Calculated properties

With r2SCAN+rVV10, we obtain for adjacent substitutional niobium (on the tungsten site) and oxygen (on the selenium site) in free-standing monolayer 2H-WSe$_{2}$ (remark: a lower bound, as the guest's own compounds aren't counted; not checked against measurements) a formation energy when neutral (W-rich, with Nb from bcc Nb and O from O2 gas) of -3.74 eV and a formation energy when neutral (Se-rich, with Nb from bcc Nb and O from O2 gas) of -4.55 eV.
Calculations on a shorted capacitor of polar (Pca21) ZrO2 (001) between Mo(110) electrodes (8 cation planes thick, bcc Mo strained to fit the film, abrupt single-domain model, polarization counted from cubic fluorite, with 1/2 N added for each outermost cation at its top interface, polarized toward the top interface) with r2SCAN+rVV10 (remark: not checked against measurements) yield an out-of-plane polarization in the film's middle as a share of the bulk's of 88 %.